DFT results

At the r2SCAN level, BaMg2AgGe in I4mm shows a density of states N(E) averaged over approximately E_F ± 0.2 eV of 0.418 states/eV per atom, a ħω_p (directional average) of 3.917 eV, an ab-plane unscreened plasma frequency of 3.715 eV, an intraband plasma frequency ω_p (E ∥ c) of 4.291 eV, a direction-averaged ρλ of 20.03 10⁻¹⁶ Ω m² and a (ρλ)_ab of 20.19 10⁻¹⁶ Ω m².